{"compound": "low-density amorphous structure of InGaZnO4 at 5.53 grams per cubic centimetre", "system": "In atom (bonded to 6 O; 2.85 Å from the defect) at an O vacancy holding two H (charge 0; as two H on metals; the missing O was bonded to 2 In, 1 Ga and 1 Zn; nearest metals Ga at 1.7 Å, Zn at 2.1 Å, In at 2.5 Å, In at 2.8 Å and Ga at 2.9 Å)", "method": "LAK on r²SCAN geometries", "remark": "such values missed their lab check, which had only other elements; a learned potential made the glass", "¹¹⁵In quadrupolar coupling constant C_Q [MHz]": 149}